Simulation summary

interface between Sb(0001) and B-terminated aluminium diboride-type ZrB₂(0001) by r2SCAN+rVV10 -> work of adhesion (capped at twice the metal surface energy) 0.44 J/m^2
BeAlSiO₄(OH) (P2₁/c, no. 14), temp. 300 K by DFT-r2SCAN -> lattice thermal conductivity along the a axis 26 W/(m·K), lattice contribution to the b-axis thermal conductivity 19 W/(m·K), κL along c 28 W/(m·K)
potassium tetrachloroaurate (P2₁/c, no. 14), electron transport by HSE06 + spin-orbit coupling -> thermopower at room temperature for a doping level of 1e+21 cm⁻³ -51 μV/K
CaSn₄Te₅ (Immm, no. 71), electron transport by r2SCAN + spin-orbit coupling (remark: The undoped crystal's own electrons and holes change the coefficient by 10 μV/K or more up to 10¹⁸ per cm³ at 600 K and up to 10¹⁹ at 900 K, and the second set's often at heavier doping and lower temperature too. Those values, of which some even have their sign reversed, hang on the gap, and on giving electrons and holes the same relaxation time. r2SCAN usually makes a gap too narrow. HSE06 gives these bands a gap of 0.40 eV) -> peak τ-scaled power factor σS²/τ at room temperature 16 ×10¹⁰ W/(m K² s), peak τ-scaled power factor σS²/τ at 600 K 63 ×10¹⁰ W/(m K² s), peak τ-scaled power factor σS²/τ at 900 K 130 ×10¹⁰ W/(m K² s)
rhombohedral GeTe(112̄0) deposited on tetragonal CuGaTe₂(110) by r2SCAN+rVV10 with HSE06 band edges (remark: this method missed its lab check) -> VBO (GeTe relative to CuGaTe₂) 0.37 eV, CBO (GeTe relative to CuGaTe₂) -0.23 eV
alpha-germanium telluride (R3m, no. 160) by HSEsol, Reuss's bound, as under hydrostatic pressure -> bulk elastic modulus 39 GPa; vs experimental value: bulk modulus = 49.9 GPa
AuInSnSe₃ (Cmcm, no. 63), electron transport by HSE06 + spin-orbit coupling -> thermopower at room temperature for a doping level of 1e+21 cm⁻³ -34 μV/K
CsHSi₂O₅ (Pnma, no. 62), p-type conduction by HSE06 + spin-orbit coupling (remark: The holes are so heavy that they may hop rather than move in bands, which the calculation assumes) -> peak τ-scaled power factor σS²/τ at room temperature 9.2 ×10¹⁰ W/(m K² s), peak τ-scaled power factor σS²/τ at 600 K 11 ×10¹⁰ W/(m K² s), peak τ-scaled power factor σS²/τ at 900 K 11 ×10¹⁰ W/(m K² s)
ZrNi2Ir (P4/mmm), 193Ir Mössbauer spectrum by DFT-r2SCAN -> Ir quadrupole splitting -2.12 mm/s, electric field gradient Vzz at Ir -13.7 ×10²¹ V/m², electric field gradient asymmetry η at the iridium nucleus 0.00
ZrFeRuSn (F4̄3m, no. 216) by DFT-r2SCAN -> density of states at the Fermi energy including spin-orbit interaction 0.49 per eV per atom
TiN(001) on Hf-ended SrHfO3(010) (orthorhombic perovskite structure) by r2SCAN+rVV10 (remark: this method failed a lab check: a work of adhesion's change between two substrates) -> equilibrium contact angle 53 deg
Mg₂NbN₃ (C2/c, no. 15), N-site S (SN), 4e site at (0, 0.1, 0.25), most favorable growth conditions for the defect by r2SCAN with HSE06 band edges (remark: further charges may be stable) -> formation energy with the Fermi level at midgap 1.73 eV
27R-SiC (R3m), holes by r2SCAN + spin-orbit coupling -> thermopower at room temperature for a doping level of 1e+18 cm⁻³ 599 μV/K, thermopower at room temperature for a doping level of 1e+19 cm⁻³ 401 μV/K, thermopower at room temperature for a doping level of 1e+20 cm⁻³ 212 μV/K, thermopower at room temperature for a doping level of 1e+21 cm⁻³ 67 μV/K
CdZnTe2 (P-4m2) by r2SCAN+rVV10 -> average linear thermal expansion coefficient at 1000 K 7.5 ppm/°C, average linear thermal expansion coefficient at 1300 K 7.5 ppm/°C
Ni₃AuZn₂ (P4/mmm, no. 123), gold-197 Mössbauer spectra by DFT-r2SCAN -> Au quadrupole splitting 0.23 mm/s, electric field gradient Vzz at Au 2.18 ×10²¹ V/m², electric field gradient asymmetry η at the gold nucleus 0.00
Zn₂TeSe (P3m1, no. 156) by r2SCAN+rVV10 -> r.m.s. amplitude of thermal vibration of Zn along the c-axis at T = 298 K 0.118 angstrom, Zn RMS displacement ⊥ c at 298 K 0.122 angstrom, r.m.s. amplitude of thermal vibration of Te along the c-axis at T = 298 K 0.100 angstrom, Te RMS displacement ⊥ c at 298 K 0.110 angstrom, r.m.s. amplitude of thermal vibration of Se along the c-axis at T = 298 K 0.101 angstrom, Se RMS displacement ⊥ c at 298 K 0.103 angstrom
YPtSn2 (P4/nmm) by DFT-r2SCAN -> electric field gradient Vzz at Pt -2.47 ×10²¹ V/m², electric field gradient asymmetry η at the platinum nucleus 0.00
Pb₃Te₂Cl₂ (C2/m, no. 12) by r2SCAN+rVV10 shifted to the HSE06 gap -> optical absorption coefficient for vertical transitions at a wavelength of 589 nm 4.2 per μm
BiAsSe₃ (P2₁/m, no. 11), electron transport by HSE06 + spin-orbit coupling -> thermopower at 900 K for a doping level of 1e+18 cm⁻³ 26 μV/K
Fe2(C2O4)(HPO4)2·2H2O (P-1), at 300 K by r2SCAN+U+rVV10 -> lattice thermal conductivity along the a axis 3.0 W/(m·K), lattice contribution to the b-axis thermal conductivity 3.0 W/(m·K), κL along c 3.3 W/(m·K)
chalcopyrite CdGeP2 (I-42d), interstitial P, in the growth that favours it most by r2SCAN with HSE06 band edges -> formation energy in the +2 charge state with the Fermi level at the valence band maximum 2.06 eV
Cr₃CoAs₄ (P2/m, no. 10) by r2SCAN + spin-orbit coupling -> magnetocrystalline anisotropy coefficient 0.10 MJ/m³, magneto-crystalline anisotropy energy E_MCA 0.020 meV per magnetic atom, anisotropy field 0.73 T, magnetic hardness parameter 1.03, theoretical limit of the magnetic energy product (BH)_max 24 kJ/m³
Zn2Ti3O8 (C2/m) by DFT-r2SCAN -> m* (hole polaron) 5.4 m0
Rh2Se3 (Pbcn) by r2SCAN + spin-orbit coupling (remark: The undoped crystal's own electrons and holes change the coefficient by 10 μV/K or more up to 10²⁰ per cm³ at 300 K, up to 10²⁰ at 600 K and up to 10²¹ at 900 K, and the second set's often at heavier doping and lower temperature too. Those values, of which some even have their sign reversed, hang on the overlap, and on giving electrons and holes the same relaxation time. r2SCAN can close a real gap) -> intrinsic thermopower at 600 K -9 μV/K, intrinsic thermopower at 900 K -5 μV/K